Calculated properties

the trigonal CdMgTe2(11-20) surface in P3m1 (d_slab = 9.1 Å) was studied in r2SCAN meta-GGA, where its conduction band minimum below the vacuum level equals 3.38 eV.

Zn-site Sn (site 1 of 2) in trigonal MgZn2S3 in P3m1 (biaxially strained by +1% in the (0001) plane ({111} in cubic notation), substituted fraction 1/8) was studied in DFT-LDA, where its lattice constant a equals 3.838 angstrom, its lattice constant c equals 9.603 angstrom, its average distance from the dopant site to its 4 nearest neighbors equals 2.697 angstrom and its change in cell volume per atom equals 3.205 %.

orthorhombic Cs2PbO3 in Cmcm was studied in HSE06@PBE, where its theoretical widest DOS gap near the Fermi level EF equals 3.080 eV and its theoretical HOMO-LUMO gap equals 3.080 eV.

Within r2SCAN meta-GGA, the MnP-type nickel monosilicide(001) surface (d_slab = 8.3 Å) is found to have a specific surface energy of 2.06 J/m².